Crystal & Space group & Theory & Real part of the relative permittivity at 633 nm & Optical dielectric constant (imaginary part, 633 nm) \\
\hline
Cu2 P1 Pd2 & Ccc2 & r2SCAN meta-GGA & 6.3 & 18 \\